cubic niobium stannide, substitutional vanadium impurity at the tin site, 1-in-8 replacement / r2SCAN / lattice constant a: 5.285 Å / mean distance from the doped site to its 12 nearest neighbours: 2.890 Å / change in volume per atom: -1.090 %
hexagonal GaMg2 in P63/mmc, (0001) slab, 14.4 Å slab / PET-OMAD-S (machine-learned potential) / surface energy: 0.55 J/m2
orthorhombic Cs2GeP2 in Ibam, neutral oxygen interstitial, supercell of 30 atoms / LDA / calculated widest gap near the Fermi level: 1.069 eV / calculated gap between filled and empty levels: 1.069 eV
MgLa3Zn4 in R-3m, (10-10) surface, 4.4 Å film / PBEsol / surface energy: 1.03 J/m2
TiSn2S2Te3Se in Cm / rev-vdW-DF2 / density of states within about 0.4 eV of the Fermi level: 0.339 states/eV per atom / energy of mixing from TiSn2S2Se4 and TiSn2S2Te4 in the C2/m structure: -13.36 meV/atom
hexagonal NiY6SiGe in P-6 / LAK (remark: doubtful: it includes the strain energy of another functional's geometry) / formation energy: -0.42 eV/atom
ScCr2Te4 in C2/m, (001) surface, 6.1 Å film / LDA (remark: doubtful: it includes the strain energy of another functional's geometry) / surface energy: 0.83 J/m2
monoclinic Sn4Ag3 in C2/m / SevenNet-l3i5 (machine-learned potential) / volume: 24.2 Å³/atom